Computed values

| formula | space group | case | theory | mean ¹⁹F NMR shift [ppm] |
|---|---|---|---|---|
| BaPdF₄ | I4/mcm | element: F | an NMR calculation (GIPAW in PBEsol, calibrated on measured shifts) | -367 |